Computed values

Ta3Nb5 intermetallic (#123) | r²SCAN | absorption cross section per unit volume of a small sphere in water from 400 to 700 nm: 15 μm²/μm³ | absorption cross section per unit volume of a small sphere in water from 700 to 1350 nm: 4.4 μm²/μm³
Fe3Pt4Cu2 intermetallic (#12) | r²SCAN | Fe 3d partial density of states at the Fermi level per eV per Fe atom: 0.51 | Pt 5d partial density of states at the Fermi level per eV per Pt atom: 0.23 | Cu 3d partial density of states at the Fermi level per eV per Cu atom: 0.11
rubidium copper plutonium sulfide (RbCuPuS3) (#63) | r2SCAN+rVV10 | Bader volume averaged over Rb sites: 26.8 Å³ | Bader volume averaged over Cu sites: 13.3 Å³ | Bader volume averaged over Pu sites: 18.4 Å³ | Bader volume averaged over S sites: 29.1 Å³
KRhAs2O7 (P-1) | r²SCAN | effective hole mass along a direction 16 degrees from the crystallographic b axis: 3.0 mₑ | hole eff. mass (19° from ab-plane normal): 6.4 mₑ | mh* (22° from a): 15 mₑ
WPd12Ga3 (P4/mmm) | r²SCAN | density of states at the Fermi level: 0.48 per eV per atom
V2Ru3Pt3 intermetallic (#47) | r²SCAN | total DOS at the Fermi energy calculated with SOC: 0.48 per eV per atom | cohesive energy with SOC: 5.77 eV per atom
V4GeSiC2 (#187) | r²SCAN (remark: metallic, and in good metals electrons carry most of the heat) | bulk/shear modulus ratio: 1.77 | longitudinal wave velocity: 7.84 km s⁻¹ | transverse speed of sound: 4.45 km s⁻¹ | mean sound velocity vm: 4.95 km s⁻¹ | Debye temperature: 653 K | κL,min: 1.8 W/m-K
potassium thallium indium chloride (K2TlInCl4) (#10) | r2SCAN+rVV10 | electron effective mass along [010]: 0.45 mₑ | electron effective mass along a: 0.46 mₑ | electron effective mass perpendicular to the ab plane: 0.66 mₑ